compound  space group  system  method  remark  result
Cd4HgZnTe6  R3, rhombohedral  neutral tellurium-on-cadmium antisite (Te_Cd) (site 1 of 2), 24-atom cell, chemical potentials of the pure elements  HSE06  -  ΔE_f 2.54 eV
HfSnO4  I-4m2  neutral Hf vacancy, 30-atom cell  r²SCAN  -  net spin magnetic moment per cell 4 μ_B; largest local magnetic moment (spin contribution) 0.683 μ_B
Ca2PbSnO6 (010) surface  P2_1/c, monoclinic  8.7 Å thick film  r2SCAN+rVV10  -  calculated VBM–CBM gap 1.30 eV
CrPd2Au6 (010) surface  C2/m, monoclinic  7.9 Å thick film  r2SCAN+rVV10  not the ground state  work function Φ 4.96 eV
La2ScPt4Ga3  P-4m2, tetragonal  neutral scandium-on-platinum antisite (Sc_Pt) (site 2 of 3), 30-atom cell, chemical potentials of the pure elements  PBEsol  -  ΔE_f 0.74 eV
Sb2GeO5  Cmc2_1, orthorhombic  -  r²SCAN  -  volume 14.2 Å3/atom
RhCoZnGa  F-43m, cubic  mercury replacing gallium (Hg_Ga), 1/8 substitution  r²SCAN  -  length of lattice vector a 5.881 angstrom; mean distance between the dopant and its 8 nearest neighbours 2.634 angstrom; ΔV_atom/V_atom 1.853 %
NaPSe3  C2/m  (010) surface, 11.5 Å film  PBEsol  -  electron affinity 3.32 eV
La6In2Sb  P-62m  -  r²SCAN  -  volume 33.9 Å3/atom
Ba3CaRu2O9  P-3m1  Fe substituting for Ru, 25% Fe  HSE06  -  electronic density of states near the Fermi level (within about 0.4 eV) 0.000 states/eV per atom; net spin magnetic moment per cell 0.000 μ_B; largest local magnetic moment (spin contribution) 2.739 μ_B
AlPSiS  P3m1, trigonal  2D slab, 1 monolayer  HSE06+D3  doubtful  ionization potential 6.81 eV
In6ReSe7  R3  close pair  r2SCAN+rVV10  -  net spin magnetic moment per cell 4 μ_B